Task: estimate the optB88-vdW result for the zinc telluride ZnTe.
Answer: calculated band gap 0.91 eV
Experiment gives it a band gap of 2.26 eV (bulk).

Task: estimate the DFT (LDA) result for ordered Ag3Zn0.5Mg0.5 (space group No. 123) (remark: doubtful: it includes the strain energy of another functional's geometry).
Answer: formation energy -0.07 eV per atom

Q: What does r²SCAN+rVV10 give for calcio-olivine (Ca2SiO4)?
A: The calculated band gap is 4.62 eV.

Task: estimate the MACE-MPA-0+D3(BJ) (machine-learned potential) result for tetragonal In2S3 ((001) plane strained biaxially by -1%).
Answer: energy relative to the unstrained cell 0.770 meV/atom and mean in-plane stress, positive in tension -0.524 GPa